With our DFT code (PBE), we obtain for Ni3Zn on Ni(111) at 150 °C a lowest exchange energy with the second layer of 0.30 eV, a CO adsorption energy of -1.93 eV, a C-O stretch of atop CO of 2034 cm⁻¹ and a CO coverage of 0.50 ML.
Calculations on Pt/Ru(0001) at 25 °C and 100 Pa with VASP (RPBE) yield a lowest exchange energy with the second layer of 0.61 eV, a barrier of OH + H of 0.60 eV and a log10 of the cleaning time in seconds of 3.89.
Calculations on a slab of rhodium on ruthenium (0001) subjected to −2 percent strain with RPBE yield a lowest exchange energy with the second layer of 0.37 eV and a height of OH above the scaling line of -0.02 eV.
With our DFT code (PBE), we obtain for the Os(0001) surface under +1% strain at 400 °C and 10000 Pa a lowest exchange energy with the second layer of 0.00 eV, a barrier of O + H of 1.61 eV, a barrier of OH + H of 0.82 eV and a log10 of the cleaning time in seconds of -1.27.
With our DFT code (PBE), we obtain for Pt3Pd/Ir(111) at 35 °C and 100 Pa a lowest exchange energy with the second layer of 0.45 eV, a barrier of O + H of 0.89 eV, a barrier of OH + H of 0.31 eV and a log10 of the cleaning time in seconds of 1.63.
With VASP (RPBE), we obtain for Os3Au/Os(0001) at 275 °C and 1000 Pa a lowest exchange energy with the second layer of 2.19 eV, a barrier of O + H of 1.48 eV, a barrier of OH + H of 1.12 eV and a log10 of the cleaning time in seconds of 0.90.
Calculations on copper on iridium (111) at 150 °C under an applied strain of +1% with VASP (RPBE) yield a lowest exchange energy with the second layer of 0.73 eV, a M-CO stretch of atop CO of 398 cm⁻¹, a C-O stretch of atop CO of 2052 cm⁻¹, a desorption temperature of 217 K and a CO coverage of 0.001 ML.
With our DFT code (PBE), we obtain for Au/Ag(111) at 25 °C and 1 Pa a lowest exchange energy with the second layer of -0.04 eV, a barrier of O + H of 0.83 eV and a barrier of OH + H of 0.44 eV.
With RPBE, we obtain for Re(0001) with a surface layer of Pd3Au (T = 180 °C, strain = −0.5%) a lowest exchange energy with the second layer of 1.22 eV and a CO adsorption energy of -0.892 eV.
With VASP (RPBE), we obtain for Re(0001) with a surface layer of Pt3Ga (T = 250 °C, strain = −1.5%) a lowest exchange energy with the second layer of 1.05 eV, a CO adsorption energy of -0.948 eV, a M-CO stretch of atop CO of 438 cm⁻¹ and a C-O stretch of atop CO of 2067 cm⁻¹.
Calculations on Rh(111) with a surface layer of Cu3Pd (T = 90 °C, strain = +2%) with RPBE yield a lowest exchange energy with the second layer of 0.63 eV and a CO adsorption energy of -1.18 eV.
Calculations on Cu3Pd/Ir(111), 35 °C, 100 Pa with RPBE yield a lowest exchange energy with the second layer of 1.06 eV and a barrier of O + H of 0.95 eV.
With RPBE, we obtain for Ag3Au on Ag(111) at a strain of +2%, a temperature of 400 °C and a pressure of 10000 Pa a lowest exchange energy with the second layer of 0.06 eV, a barrier of O + H of 0.48 eV and a barrier of OH + H of 0.44 eV.
Calculations on the Cu(111) surface under +2% strain at 400 °C and 100 Pa with RPBE yield a lowest exchange energy with the second layer of 0.00 eV and a barrier of O + H of 1.05 eV.
With RPBE, we obtain for Ru(0001) with a surface layer of Pt3Ge (T = 250 °C, strain = −1.5%) a lowest exchange energy with the second layer of 1.15 eV.
With our DFT code (PBE), we obtain for the +1%-strained Pt/Ir(111) surface at 10000 Pa and 150 °C a lowest exchange energy with the second layer of 0.49 eV, a barrier of O + H of 0.87 eV, a barrier of OH + H of 0.26 eV and a log10 of the cleaning time in seconds of -2.41.
Calculations on Rh3Au on Os(0001) at a strain of +0.7%, a temperature of 110 °C and a pressure of 10000 Pa with RPBE yield a lowest exchange energy with the second layer of 1.03 eV and a barrier of O + H of 1.29 eV.
Calculations on Ir3Au on Ru(0001) at a strain of −1%, a temperature of 130 °C and a pressure of 10000 Pa with RPBE yield a lowest exchange energy with the second layer of 0.19 eV and a barrier of OH + H of 0.49 eV.
With RPBE, we obtain for Ir(111) with a surface layer of Ir3Sn (T = 150 °C, strain = +1.2%) a lowest exchange energy with the second layer of 1.67 eV and a CO adsorption energy of -1.47 eV.
With our DFT code (PBE), we obtain for Ag3Pd/Pd(111) at 100 °C and 10000 Pa a lowest exchange energy with the second layer of 0.13 eV, a barrier of O + H of 0.75 eV, a barrier of OH + H of 0.75 eV and a log10 of the cleaning time in seconds of -2.07.
With VASP (RPBE), we obtain for Rh3Pt on Ru(0001) at a strain of −2%, a temperature of 320 °C and a pressure of 10000 Pa a lowest exchange energy with the second layer of 0.28 eV, a barrier of O + H of 1.18 eV, a barrier of OH + H of 0.78 eV and a log10 of the cleaning time in seconds of -1.71.
With RPBE, we obtain for Pt/Co/Ru(0001), 150 °C a lowest exchange energy with the second layer of 0.44 eV.
With RPBE, we obtain for Cu3Pt on Cu(111) at 150 °C a lowest exchange energy with the second layer of 0.12 eV and a CO adsorption energy of -1.14 eV.
With RPBE, we obtain for Ir3Pd on Ir(111) at a strain of −2%, a temperature of 25 °C and a pressure of 1 Pa a lowest exchange energy with the second layer of 0.64 eV, a barrier of O + H of 1.26 eV and a barrier of OH + H of 0.51 eV.